r²SCAN predicts that orthorhombic GaAlO3 in Cmcm (remark: doubtful: it includes the strain energy of another functional's geometry) has a ΔE_f of -2.40 eV per atom. RPA@r2SCAN predicts that tetragonal BaMg2P2 in I4/mmm has a ΔE_f of -1.11 eV per atom. MACE-MPA-0 (machine-learned potential) predicts that Ba2AlO3Br in P4/nmm has a ΔE_f of -2.75 eV per atom. r2SCAN+D3(BJ) gives LiCdCl3 in C2/m a ΔE_f of -1.59 eV per atom. rev-vdW-DF2 predicts that monoclinic chromium tritelluride in P21/m has a ΔE_f of -0.02 eV per atom. PET-MAD-S 1.6 (machine-learned potential) predicts that cubic Ca2Pd6B in Fm-3m has a ΔE_f of -0.69 eV per atom. PBEsol predicts that rhombohedral Sn2Mn3S3Se2 in R3m has a ΔE_f of -0.24 eV per atom. r²SCAN gives rhombohedral MgKCl3 in R-3 a ΔE_f of -2.17 eV per atom. PET-OMat-S (machine-learned potential) predicts that tetragonal NbPt6Sn in P4/mmm has a ΔE_f of -0.50 eV per atom. LDA gives tetragonal PbHg3Te4 in I-42m a ΔE_f of -0.10 eV per atom. PET-OMat-S (machine-learned potential) gives tetragonal Ni4CuSn2Sb in I4/mmm a ΔE_f of 0.20 eV per atom. vdW-DF-cx gives tetragonal La2Ir4Si4ON in P4/mmm (remark: doubtful: it includes the strain energy of another functional's geometry) a ΔE_f of -1.30 eV per atom.